When Sc6O5 (C2/m) is calculated with r²SCAN, the a is 5.473 Å, the b-axis lattice constant is 9.443 Å, the lattice parameter c is 5.462 Å, the mass density is 4.368 g/cm^3, the avg. NN distance r_NN is 2.204 Å and the β (conventional cell) is 109.6 deg.
We ran r²SCAN+D3(BJ) on TiSnSSe3 (P3m1) and found that its a is 3.659 Å and its lattice parameter c is 24.25 Å.
We ran r²SCAN on Al on the Sn site (site 2 of 3) in Sn3Ge2 (F222) (sublattice concentration 1/18) and found that its a is 6.174 Å, its b-axis lattice constant is 6.169 Å, its lattice parameter c is 31.18 Å, its average of the 4 shortest interatomic distances from the doping site is 2.593 Å and its relative variation of the volume per atom is -1.335 %.
We ran r²SCAN on W2RuNi (I4/mmm) and found that its a is 3.821 Å, its lattice parameter c is 7.621 Å, its mass density is 15.74 g/cm^3, its avg. NN distance r_NN is 2.698 Å and its closest atom–atom distance is 2.698 Å.